With GGA-PBEsol, we obtain for trigonal HfZr<sub>2</sub>CN<sub>2</sub>(10-10) surface in P-3m1, #164 (film 5.6 angstroms in thickness) a surface energy σ of 3.00 J m-2.
With MACE-MPA-0 (machine-learned potential), we obtain for tetragonal ordered Mg<sub>0.75</sub>Zn<sub>0.25</sub>O(110) surface in P4/mmm, #123 (film 4.2 angstroms in thickness) a surface energy σ of 0.70 J m-2.
Calculations on the (11-20) surface of GaAlO3 in R-3 (7.3 Å film) with PW91 (remark: doubtful: it includes the strain energy of another functional's geometry) yield a surface energy σ of 1.76 J m-2.
Calculations on the (0001) surface of beta-Si3N4 in P63/m (4.4 Å film) with GGA-PBE (remark: doubtful: it includes the strain energy of another functional's geometry) yield a surface energy σ of 2.79 J m-2. In the lab, Si3N4 (phase not stated) shows a mean surface energy of 1.8 J/m² (clean powder).
Calculations on tetragonal PtNiAl<sub>2</sub>(100) surface in I4/mmm, #139 (film 4.1 angstroms in thickness) with SevenNet-0 (machine-learned potential) yield a surface energy σ of 1.37 J m-2.
With GGA-PBEsol, we obtain for trigonal Nb<sub>2</sub>C(10-10) surface in P-3m1, #164 (film 13.6 angstroms in thickness) (remark: doubtful: it includes the strain energy of another functional's geometry) a surface energy σ of 3.35 J m-2.
Calculations on the (110) surface of Rb2SiF6 in Fm-3m (9.1 Å film) with r²SCAN yield a surface energy σ of 0.22 J m-2.
With LDA (VWN), we obtain for the (111) surface of YPb3 in Pm-3m (17.0 Å film) (remark: doubtful: it includes the strain energy of another functional's geometry) a surface energy σ of 0.62 J m-2.
Calculations on beta-CuI(10-10) surface in P6<sub>3</sub>mc, #186 (film 3.6 angstroms in thickness) with PW91 yield a surface energy σ of 0.15 J m-2.
Calculations on rhombohedral TiCrC<sub>2</sub>(11-20) surface in R-3m, #166 (film 4.4 angstroms in thickness) with GGA-PBE (remark: doubtful: it includes the strain energy of another functional's geometry) yield a surface energy σ of 2.87 J m-2.
Calculations on the (10-10) surface of ZrN in P63/mmc (11.0 Å film) with revPBE (remark: doubtful: it includes the strain energy of another functional's geometry) yield a surface energy σ of 1.39 J m-2.
Calculations on monoclinic Zr<sub>4</sub>PtZn(100) surface in C2/m, #12 (film 21.4 angstroms in thickness) with LDA yield a surface energy σ of 2.25 J m-2.
Calculations on hexagonal CoCu(11-20) surface in P-6m2, #187 (film 6.1 angstroms in thickness) with GGA-PBEsol yield a surface energy σ of 2.35 J m-2.
With GGA-PBEsol, we obtain for rhombohedral RbAsF<sub>6</sub>(11-20) surface in R-3, #148 (film 11.4 angstroms in thickness) a surface energy σ of 0.07 J m-2.
With PET-OMAD-S (machine-learned potential), we obtain for perovskite BaZrS<sub>3</sub>(100) surface in Pnma, #62 (film 7.1 angstroms in thickness) a surface energy σ of 0.53 J m-2.
Calculations on rhombohedral Ti<sub>2</sub>CN(10-10) surface in R-3m, #166 (film 4.3 angstroms in thickness) with PW91 (remark: doubtful: it includes the strain energy of another functional's geometry) yield a surface energy σ of 3.42 J m-2.
With EAM (force field), we obtain for monoclinic NiFe(001) surface in P2/m, #10 (film 6.2 angstroms in thickness) a surface energy σ of 1.33 J m-2.
Calculations on rhombohedral NiCu<sub>3</sub>(11-20) surface in R-3m, #166 (film 6.2 angstroms in thickness) with LDA yield a surface energy σ of 2.37 J m-2.
Calculations on monoclinic Sc<sub>5</sub>InN<sub>6</sub>(100) surface in C2/m, #12 (film 6.8 angstroms in thickness) with r²SCAN yield a surface energy σ of 1.38 J m-2.
Calculations on cubic CoGe(001) surface (film 4.6 angstroms in thickness) with GGA-PBEsol yield a surface energy σ of 1.56 J m-2.
With MACE-MPA-0 (machine-learned potential), we obtain for the (001) surface of NaMgAs in P4/nmm (14.4 Å film) a surface energy σ of 0.27 J m-2.
Calculations on epsilon-Ag<sub>3</sub>Sn(100) surface in Pmmn, #59 (film 9.6 angstroms in thickness) with GGA-PBEsol yield a surface energy σ of 0.75 J m-2.
With GGA-PBE, we obtain for wurtzite AlP(11-20) surface (film 15.5 angstroms in thickness) a surface energy σ of 0.82 J m-2.
With r2SCAN+D3(BJ), we obtain for β-Mg<sub>2</sub>Si(110) surface (film 9.0 angstroms in thickness) (remark: doubtful: it includes the strain energy of another functional's geometry) a surface energy σ of 1.04 J m-2.